Simulation summary

Calculations on K2MgGeSe4 in I-42m with r2SCAN+rVV10 yield an electron band mass of 0.59 m_e.